Simulation summary

L10 VRh; PBEsol+DMFT; largest lasting moment of a d shell in the paramagnet: 0.389 μB; largest instantaneous moment of a d shell: 1.922 μB; mass enhancement of the quasiparticles: 1.371
Mn₆FeInO₂ [Fm-3m, no. 225]; PBEsol+DMFT; largest lasting moment of a d shell in the paramagnet: 3.678 μB; largest instantaneous moment of a d shell: 3.813 μB
CrMn₂Al₅ [I4/mmm, no. 139]; PBEsol+DMFT; largest lasting moment of a d shell in the paramagnet: 2.138 μB; largest instantaneous moment of a d shell: 2.725 μB
Mg2Fe2Ge2N [C2/m], +1% biaxial strain in the (010) plane; PBEsol+DMFT; largest lasting moment of a d shell in the paramagnet: 0.356 μB; largest instantaneous moment of a d shell: 1.810 μB; mass enhancement of the quasiparticles: 1.411
TiMo2Al2 [P4/mbm]; PBEsol+DMFT; largest lasting moment of a d shell in the paramagnet: 0.082 μB; largest instantaneous moment of a d shell: 1.721 μB; mass enhancement of the quasiparticles: 1.144
Zr₄Fe₂Pt₂SbAs₃ [C2, no. 5], -4.5% biaxial strain in the (100) plane; PBEsol+DMFT; largest lasting moment of a d shell in the paramagnet: 0.000 μB; largest instantaneous moment of a d shell: 1.661 μB
TiCoCu [I4mm, no. 107], at 2.5 GPa; PBEsol+DMFT; largest lasting moment of a d shell in the paramagnet: 0.430 μB; largest instantaneous moment of a d shell: 1.622 μB; mass enhancement of the quasiparticles: 1.556
Ti₆IrBi [Pm-3, no. 200]; PBEsol+DMFT; largest lasting moment of a d shell in the paramagnet: 0.182 μB; largest instantaneous moment of a d shell: 1.662 μB; mass enhancement of the quasiparticles: 1.204
Ni₂CuSe₆ [C2/m, no. 12], -1% uniaxial strain along [010]; PBEsol+DMFT; largest lasting moment of a d shell in the paramagnet: 0.064 μB; largest instantaneous moment of a d shell: 1.076 μB; mass enhancement of the quasiparticles: 1.077
MnCo4Pt [P2/m], +4.5% uniaxial strain along [100]; PBEsol+DMFT; largest lasting moment of a d shell in the paramagnet: 3.282 μB; largest instantaneous moment of a d shell: 3.513 μB
Ti₂VSe₆ [C2/m, no. 12]; PBEsol+DMFT; largest lasting moment of a d shell in the paramagnet: 0.898 μB; largest instantaneous moment of a d shell: 1.976 μB; mass enhancement of the quasiparticles: 1.593
cubic PbVO₃ [Pm-3m, no. 221]; PBEsol+DMFT; largest lasting moment of a d shell in the paramagnet: 0.425 μB; largest instantaneous moment of a d shell: 1.587 μB; mass enhancement of the quasiparticles: 1.654
TiPt2S3Se3 [P3m1], on the lattice of HfPt2S3Se3; PBEsol+DMFT; largest lasting moment of a d shell in the paramagnet: 0.000 μB; largest instantaneous moment of a d shell: 1.454 μB
Co₂Au₃In₂Bi [Pmm2, no. 25], at 12 GPa; PBEsol+DMFT; largest lasting moment of a d shell in the paramagnet: 0.615 μB; largest instantaneous moment of a d shell: 1.471 μB; mass enhancement of the quasiparticles: 2.015
Fe3CoMn2 [C2/m], +0.8% biaxial strain in the (001) plane; PBEsol+DMFT; largest lasting moment of a d shell in the paramagnet: 0.975 μB; largest instantaneous moment of a d shell: 2.290 μB; mass enhancement of the quasiparticles: 2.061
PdIn2F5 [P4/mmm], +2% biaxial strain in the (001) plane, other dimensions held; PBEsol+DMFT; largest lasting moment of a d shell in the paramagnet: 1.658 μB; largest instantaneous moment of a d shell: 1.739 μB
YFeIrSi2 [I-4m2], -1% biaxial strain in the (001) plane; PBEsol+DMFT; largest lasting moment of a d shell in the paramagnet: 0.258 μB; largest instantaneous moment of a d shell: 1.690 μB; mass enhancement of the quasiparticles: 1.244
CrCl₆ [P-31m, no. 162]; PBEsol+DMFT; largest lasting moment of a d shell in the paramagnet: 1.253 μB; largest instantaneous moment of a d shell: 2.336 μB; mass enhancement of the quasiparticles: 1.865
Hf5Ti3W6 [Pm]; PBEsol+DMFT; largest lasting moment of a d shell in the paramagnet: 0.322 μB; largest instantaneous moment of a d shell: 1.653 μB; mass enhancement of the quasiparticles: 1.079
Ba₄Co [Pm-3m, no. 221]; PBEsol+DMFT; largest lasting moment of a d shell in the paramagnet: 0.658 μB; largest instantaneous moment of a d shell: 1.261 μB; mass enhancement of the quasiparticles: 1.518
Mn₃CuAl₄ [Pmmm, no. 47]; PBEsol+DMFT; largest lasting moment of a d shell in the paramagnet: 1.988 μB; largest instantaneous moment of a d shell: 2.570 μB; mass enhancement of the quasiparticles: 3.668
Ni4In3Sn2Sb [P3m1], -3.6% biaxial strain in the (0001) plane, other dimensions held; PBEsol+DMFT; largest lasting moment of a d shell in the paramagnet: 0.040 μB; largest instantaneous moment of a d shell: 0.949 μB; mass enhancement of the quasiparticles: 1.136
V₃Hf₄Ga [Pmmm, no. 47]; PBEsol+DMFT; largest lasting moment of a d shell in the paramagnet: 1.673 μB; largest instantaneous moment of a d shell: 2.404 μB
CoLi7 [Fm-3m]; PBEsol+DMFT (remark: not the ground state); largest lasting moment of a d shell in the paramagnet: 1.446 μB; largest instantaneous moment of a d shell: 1.748 μB; mass enhancement of the quasiparticles: 4.610
V₅Mn₆Si [Cmmm, no. 65]; PBEsol+DMFT; largest lasting moment of a d shell in the paramagnet: 0.383 μB; largest instantaneous moment of a d shell: 2.050 μB; mass enhancement of the quasiparticles: 1.503
MnFeSi₂ [P2₁, no. 4]; PBEsol+DMFT; largest lasting moment of a d shell in the paramagnet: 0.669 μB; largest instantaneous moment of a d shell: 1.960 μB; mass enhancement of the quasiparticles: 1.649
Au₇Mn₂ [P-31m, no. 162]; PBEsol+DMFT (remark: not the ground state); largest lasting moment of a d shell in the paramagnet: 3.926 μB; largest instantaneous moment of a d shell: 4.003 μB
Ag₂TiSe₃ [Cmc2₁, no. 36]; PBEsol+DMFT; largest lasting moment of a d shell in the paramagnet: 0.030 μB; largest instantaneous moment of a d shell: 1.510 μB
V₂ZrCo₃ [P4/mmm, no. 123]; PBEsol+DMFT; largest lasting moment of a d shell in the paramagnet: 0.721 μB; largest instantaneous moment of a d shell: 1.883 μB; mass enhancement of the quasiparticles: 1.757
Pd₂Co₃In₃ [P-62m, no. 189]; PBEsol+DMFT; largest lasting moment of a d shell in the paramagnet: 1.345 μB; largest instantaneous moment of a d shell: 1.752 μB; mass enhancement of the quasiparticles: 4.792
NiO [I4/m], on the lattice of SnO; PBEsol+DMFT; largest lasting moment of a d shell in the paramagnet: 1.885 μB; largest instantaneous moment of a d shell: 1.921 μB
InCrO₂ [C2/m, no. 12], +1.5% biaxial strain in the (010) plane; PBEsol+DMFT; largest lasting moment of a d shell in the paramagnet: 2.929 μB; largest instantaneous moment of a d shell: 3.072 μB